Simulation summary

## Mg6Ir2Cu (P-3m1)
r²SCAN results
interband ε2 (3 eV): 12
interband ε2 (5 eV): 4.6

## Sr2YPt4Ga3 (P-4m2, No. 115)
r²SCAN results
interband ε2 (3 eV): 8.3
interband ε2 (5 eV): 6.5

## SrNi2Sn (P63/mmc, No. 194)
r²SCAN results
interband ε2 (3 eV): 6.0
interband ε2 (5 eV): 4.3

## CaYNi2Al4 (Amm2, No. 38)
r²SCAN results
interband ε2 (3 eV): 12
interband ε2 (5 eV): 7.2

## YTiGa (P4/nmm, No. 129)
r²SCAN results
interband ε2 (3 eV): 12
interband ε2 (5 eV): 6.5

## BaIn4 (C2/m, No. 12)
r²SCAN results
interband ε2 (3 eV): 15
interband ε2 (5 eV): 3.1

## Ba2CaLa (P4mm, No. 99)
r²SCAN results
interband ε2 (3 eV): 4.4
interband ε2 (5 eV): 2.1

## ordered ZrSb0.5P0.5 (P63/mmc, No. 194)
r²SCAN results
interband ε2 (0.5 eV): 56
interband ε2 (0.75 eV): 41
interband ε2 (1 eV): 33
interband ε2 (1.25 eV): 28
interband ε2 (1.5 eV): 22
interband ε2 (2 eV): 17

## Y4Ru3Ga (P4/mmm)
r²SCAN results
interband ε2 (3 eV): 12
interband ε2 (5 eV): 10

## CaInGa4 (P6/mmm, No. 191)
r²SCAN results
interband ε2 (3 eV): 8.8
interband ε2 (5 eV): 4.3

## LaMg2SnSi (I4mm)
r²SCAN results
interband ε2 (3 eV): 15
interband ε2 (5 eV): 8.3

## ordered MgGa0.5Al0.5 (C2/m, No. 12)
r²SCAN results
interband ε2 (0.5 eV): 86
interband ε2 (0.75 eV): 39
interband ε2 (1 eV): 23
interband ε2 (1.25 eV): 33
interband ε2 (1.5 eV): 29
interband ε2 (2 eV): 32